First-principles data

Calculations on Mn2MgSi4O12 [C2] with r²SCAN+U yield an average volume per atom of 10.9 A^3/atom.